Calculated properties

compound & case & functional & remark & bond dissociation energy at 0 K [eV] \\
\hline
gas-phase dissociation BHMe → BMe + H & - & r2SCAN-D4//ωB97X-D3(BJ) & not checked against measurements & 3.48 \\
gas-phase dissociation 1,4-C6H4F2 → C6H3F2 (SMILES Fc1[c]cc(F)cc1) + H & parent molecule: 1,4-difluorobenzene & PBE0-D3(BJ)//ωB97X-D3(BJ) & not checked against measurements & 4.78 \\
gas-phase dissociation InMe(tBu) → In(tBu) + CH3 & - & PBE0-D3(BJ)//ωB97X-D3(BJ) & not checked against measurements & 1.19 \\
gas-phase dissociation ZnHEt → ZnEt + H & - & r2SCAN-D4//ωB97X-D3(BJ) & not checked against measurements & 3.22 \\
gas-phase dissociation Ge(hmds) → Ge + hmds & hmds: bis(trimethylsilyl)amido & ωB97M-V//ωB97X-D3(BJ) & not checked against measurements; an atom's spin-orbit lowering may be too small & 3.74 \\
gas-phase dissociation SeEt2 → SeEt + C2H5 & - & r2SCAN-D4//ωB97X-D3(BJ) & not checked against measurements & 2.38 \\
gas-phase dissociation MoCl(OMe) → MoCl + OCH3 & - & CCSD(T)//ωB97X-D3(BJ) & not checked against measurements & 3.66 \\
gas-phase dissociation NbO(OMe) → NbO + OCH3 & - & B2GP-PLYP-D3(BJ)//ωB97X-D3(BJ) & not checked against measurements & 4.26 \\
gas-phase dissociation Ta(NtBu)(NH2)2 → Ta(NtBu)(NH2) + NH2 & - & r2SCAN-D4//ωB97X-D3(BJ) & not checked against measurements & 4.55 \\
gas-phase dissociation Hf(OiPr) → Hf + OiPr & - & ωB97M-V//ωB97X-D3(BJ) & not checked against measurements; an atom's spin-orbit lowering may be too small & 5.25 \\
gas-phase dissociation Ga(SiMe3)Cl2 → GaCl2 + SiMe3 & - & B2GP-PLYP-D3(BJ)//ωB97X-D3(BJ) & not checked against measurements & 3.18 \\
vapor-phase RhBr(CO) splitting into neutral RhBr and CO fragments & - & PBE0-D3(BJ)//ωB97X-D3(BJ) & not checked against measurements & 2.00 \\
the gas-phase dissociation BMe3(NH3) → BMe3 + NH3 & - & ωB97M-V//ωB97X-D3(BJ) & not checked against measurements & 0.51 \\
gas-phase bond fission of RuFCl2 yielding RuFCl + Cl & - & PBE0-D3(BJ)//ωB97X-D3(BJ) & not checked against measurements & 2.46 \\
the gas-phase dissociation Ga(O2CH) → Ga + O2CH & - & r2SCAN-D4//ωB97X-D3(BJ) & not checked against measurements & 4.53 \\
the gas-phase dissociation W(CO)2(NH3) → W(CO)(NH3) + CO & - & r2SCAN-D4//ωB97X-D3(BJ) & not checked against measurements & 2.86 \\
gas-phase dissociation AlMe2(SiMe3) → AlMe(SiMe3) + CH3 & - & CCSD(T)//ωB97X-D3(BJ) & not checked against measurements & 3.42 \\
the gas-phase dissociation BCl2(NHtBu) → BCl(NHtBu) + Cl & - & B2GP-PLYP-D3(BJ)//ωB97X-D3(BJ) & not checked against measurements & 5.04 \\
the gas-phase dissociation SF2 → SF + F & - & CCSD(T)//ωB97X-D3(BJ) & not checked against measurements & 3.79 \\
gas-phase dissociation Ru(chd)(CO)3 → Ru(chd)(CO)2 + CO & chd: 1,3-cyclohexadiene & r2SCAN-D4//ωB97X-D3(BJ) & not checked against measurements & 1.86 \\
gas-phase dissociation W(CO)4(NCMe) → W(CO)4 + MeCN & NCMe: acetonitrile & PBE0-D3(BJ)//ωB97X-D3(BJ) & not checked against measurements & 1.66 \\
gas-phase bond cleavage of CH2=CHCN giving CH2CCN + H & parent molecule: acrylonitrile & B2GP-PLYP-D3(BJ)//ωB97X-D3(BJ) & not checked against measurements; spin-contaminated & 4.53 \\
gas-phase dissociation TiCpMe → TiCp + CH3 & - & PBE0-D3(BJ)//ωB97X-D3(BJ) & not checked against measurements; a ground state's spin is unsure & 2.91 \\
gas-phase bond fission of TiOF2 yielding TiOF + F & - & CCSD(T)//ωB97X-D3(BJ) & not checked against measurements; some of this molecule's thresholds have a large triples correction & 6.56 \\